Computed values

Compound & Case & Functional & Remark & Result \\
\hline
pristine AlN(10-10) & surface Al atom (bonded to 3 N, and to F of the adsorbate; level with the adsorbate-free surface's top heavy atom; one of 2 alike) beside reacted XeF2 (split into Xe (on Al) and 2 × F (on Al)), adsorption density 1.08 nm⁻² & r²SCAN on r²SCAN+rVV10 geometries & other products may be lower & Bader charge on Al in the ground state 2.44 e \\
hydroxylated α-Al2O3 (0001) facet with bridge-bonded OH at a surface concentration of 15.3/nm² & Al atom (bonded to 3 I, and to 3 O of the surface) of intact adsorbed AlI3, adsorption density 0.73 nm⁻² & r²SCAN on r²SCAN+rVV10 geometries & - & Bader charge on Al in the ground state 2.33 e; final-state partial charge on Al from Bader analysis, including the charge of the core hole 2.00 e; ΔN_Bader of the adsorbate (core-hole state minus ground state, overestimates charge transfer) 0.28 \\
Al(111) (clean surface) & surface Al atom (bonded to 3 Al, and to 5 C and Pt of the adsorbate; 2.3 Å above the adsorbate-free surface's top heavy atom) beside reacted Pt(MeCp)Me3 (split into C3H9Pt (on Al) and C6H7 (on Al)), adsorption density 0.91 nm⁻² & r²SCAN on r²SCAN+rVV10 geometries & other products may be lower & Bader charge on Al in the ground state 1.38 e; final-state partial charge on Al from Bader analysis, including the charge of the core hole 0.52 e \\